DFT results

Mg1 O5 Ti1 Zr1 (C2/m), (001) surface plane, d_slab = 10.2 Å by DFT-r2SCAN → VBM depth below vacuum 5.98 eV
BiBO3 (bismuth orthoborate) (P21/c), (001) surface plane, d_slab = 7.9 Å by DFT-r2SCAN → VBM depth below vacuum 5.98 eV
ZrPbO4 (I41md), (110) surface, 9.8 Å film by DFT-HSE06 → VBM depth below vacuum 8.60 eV
Cd4HgS4Te (Imm2), (100) surface, 8.5 Å film by HISS → VBM depth below vacuum 5.99 eV
ordered Mg0.5Cd0.5S (R3m), (11-20) surface plane, d_slab = 8.1 Å by DFT-r2SCAN → VBM depth below vacuum 6.41 eV
LaScO3 (lanthanum scandate) (P-6m2), (11-20) surface plane, d_slab = 8.9 Å by DFT-PBEsol → VBM depth below vacuum 4.69 eV
Na3BrI2 (I4/mmm), (110) surface, 9.4 Å film by DFT-r2SCAN → VBM depth below vacuum 6.35 eV
In1 Sc1 Te3 (Cmc21), 2D slab, 1L nanosheet by DFT-HSE06 → VBM depth below vacuum 5.65 eV
La1 O6 Pt1 Sb1 (P312), (11-20) surface plane, d_slab = 7.9 Å by vdW-DF2 → VBM depth below vacuum 6.33 eV
La2 Mg1 O6 Sn1 (R-3), (11-20) surface plane, d_slab = 5.7 Å by DFT-PBEsol → VBM depth below vacuum 5.84 eV
C1 N1 Na1 S1 (Pnma), (010) surface plane, d_slab = 10.0 Å by DFT-PBEsol → VBM depth below vacuum 5.76 eV
Ca2MnI6, neutral I vacancy in a sheet, 36-atom cell by HISS (remark: doubtful) → VBM depth below vacuum 3.29 eV
Al2NP (Pmc21), (110) surface, 12.0 Å film by DFT-r2SCAN → VBM depth below vacuum 5.45 eV
B1 O2 Se1 Y1 (Cmc21), (100) surface plane, d_slab = 5.6 Å by DFT-r2SCAN → VBM depth below vacuum 5.33 eV
β-cuprous iodide (P-3m1), 2D slab, 2-layer by HSE06+D3 → VBM depth below vacuum 5.63 eV; vs measured: CuI (F-43m): ionisation energy = 6 eV (photoemission threshold)
Ge1 Se6 Sn5 (C2/m), (010) surface plane, d_slab = 12.5 Å by WC → VBM depth below vacuum 4.44 eV
Si1 Te3 Y1 (P-31m), 2D slab, 2-layer by LDA+SOC → VBM depth below vacuum 5.55 eV
AgCl (silver(I) chloride) (P42/mnm), (110) surface plane, d_slab = 22.5 Å by OFR2 (remark: doubtful: the cells may differ in a second way, such as a distortion that only some of them made, so their differences needn't come from the stated change) → VBM depth below vacuum 5.88 eV; vs measured: AgCl (Fm-3m): ionisation energy = 6 eV (photoemission threshold)
PbCuF4 (C2/m), (010) surface, 11.5 Å film by DFT-PBEsol (remark: doubtful: the cells may differ in a second way, such as a distortion that only some of them made, so their differences needn't come from the stated change) → VBM depth below vacuum 6.86 eV
O3 Pb1 Rb2 (Pnma), (110) surface plane, d_slab = 7.9 Å by DFT-r2SCAN → VBM depth below vacuum 4.47 eV
AgInSe2, (11-20) film, about 9 Å thick (on the ordered crystal's own axes), with S for the outermost Se by DFT-HSE06 → VBM depth below vacuum 6.07 eV
As1 Ga5 N1 P3 (R3m), (11-20) surface plane, d_slab = 3.8 Å by DFT-HSE06 → VBM depth below vacuum 6.22 eV
Pb5 S1 Se2 Te2 (C2/m), (010) surface plane, d_slab = 4.4 Å by HSEsol → VBM depth below vacuum 5.07 eV
Co1 Mg1 O6 Y2 (R-3), (11-20) surface plane, d_slab = 5.4 Å by DFT-HSE06 → VBM depth below vacuum 7.13 eV
H6 K2 Ni1 Pd1 (P-3m1), (11-20) surface plane, d_slab = 5.6 Å by DFT-HSE06 → VBM depth below vacuum 2.39 eV
InAlP2 (I-42d), (110) surface, 8.0 Å film by vdW-DF-cx → VBM depth below vacuum 5.61 eV
C2 Si1 Ti1 (Pmc21), (010) surface plane, d_slab = 11.9 Å by DFT-r2SCAN → VBM depth below vacuum 3.64 eV
Ruddlesden-Popper strontium orthotitanate (I4/mmm), (100) surface plane, d_slab = 7.7 Å by DFT-PBEsol → VBM depth below vacuum 4.06 eV
In1 La2 O6 Sc1 (P21/c), (010) surface plane, d_slab = 5.7 Å by r2SCAN+D3(BJ)-ATM (remark: doubtful) → VBM depth below vacuum 5.37 eV
Al2 Te5 (C2/m), 2D slab, 1L nanosheet by vdW-DF-C09 → VBM depth below vacuum 4.87 eV
Ge1 Hg1 Rb2 Se4 (I-4), (100) surface plane, d_slab = 7.7 Å by DFT-HSE06 → VBM depth below vacuum 5.65 eV
Bi1 O5 Rb1 Sr2 (Immm), (100) surface plane, d_slab = 4.2 Å by DFT-PBEsol → VBM depth below vacuum 4.30 eV